Simulation summary

crystal	space group	system	functional	remark	result
BiNiF6	R-3	As_Bi defect, 1 out of 4	r2SCAN	doubtful	net spin moment of the cell 6.033 μB
MgMn2P2O8F2	P1	neutral V_Mn defect (site 2 of 2), calculated in a cell of 30 atoms	PBEsol	doubtful: the cell isn't fully relaxed	net spin moment of the cell 9 μB; largest spin moment on one atom 2.506 μB
ordered Mg0.4Cd0.6S0.2Se0.8	Imm2	As_Se defect (next to 1 Cd and 3 Mg), 1 out of 12	optPBE-vdW	-	net spin moment of the cell 0.999 μB; largest spin moment on one atom 0.283 μB
Zr2TiGeO8	C222	neutral V_Zr defect, calculated in a cell of 48 atoms	mBEEF	-	net spin moment of the cell 4 μB; largest spin moment on one atom 0.526 μB